When Zr8N3O2(110) surface in No. 12 (16.5 Å thick layer) is calculated with DFT-r2SCAN, the ⟨dNN⟩ is 2.231 angstrom, the z_max − z_min of the slab's atomic positions is 14.87 angstrom and the closest atom–atom distance is 2.140 angstrom.
We ran r2SCAN+rVV10 on a Ge_Sn center in SnPb4SeTe4 in No. 166 (1 in every 4 substituted) and found that its ΔE_sub is 0.68 eV.
When a Sn_In center (site 1 of 4) in ordered InP0.875As0.125 in No. 47 (1 in every 16 substituted) is calculated with HLE17, the near-Fermi-level density of states (DOS, window half-width ≈ 0.4 eV) is 0.463 states/eV per atom.
When a neutral Zn vacancy (site 1 of 2) in Zr5Zn2Sn in Fmmm (32-atom cell) is calculated with DFT-r2SCAN, the near-Fermi-level density of states (DOS, window half-width ≈ 0.4 eV) is 1.159 states/eV per atom.
We ran WC on a Vac_V[0] center in alpha-VLi7N4 (48-site supercell, all Δμ = 0 relative to the elemental phases) (remark: doubtful: it includes the strain energy of another functional's geometry) and found that its E_form is 12.22 eV.
When In substituting for B (3-fold site) in LaB3O6 in C2/c (1 in 12) is calculated with r2SCAN+D4 (remark: doubtful: the cell isn't fully relaxed), the computed largest energy gap near the Fermi level is 4.706 eV and the computed gap between the highest occupied and lowest unoccupied levels is 4.706 eV.
We ran DFT-PBEsol on a V_In[0] center (site 2 of 2) in In3Sc4YN8 in No. 10 (32-atom host supercell) (remark: doubtful: the moment doesn't fit the electron count, so bands are partly filled on this k-mesh) and found that its computed largest energy gap near the Fermi level is 1.208 eV and its computed gap between the highest occupied and lowest unoccupied levels is 0.000 eV.
We ran DFT-HSE06 on Nb substituting for Sc in ScZrRuIr in F-43m (1 in 8) and found that its ΔE_sub is 2.14 eV.